DFT results

amorphous gallium-zinc oxide (1:5 Ga:Zn), Zn atom (bonded to 3 O and 1 H; to 4 O without the defect; 1.68 Å from the defect) at an O vacancy holding one H (charge +1; as H on metal; the missing O was bonded to 1 Ga and 2 Zn; nearest metals Zn at 1.7 Å, Zn at 1.9 Å, Ga at 2.4 Å, Zn at 2.8 Å and Zn at 2.8 Å) by r²SCAN (remark: not checked against measurements; a learned potential made the glass; without the cell's charged background, about 0.2 eV higher per unit of positive charge; with the core hole its sign may differ) => Zn 1s XPS binding energy shift (initial-state approximation) referenced to the mean of all Zn sites in the defect-free film 0.93 eV, Zn 1s binding energy shift in the initial-state approximation, relative to the same atom without the defect 0.81 eV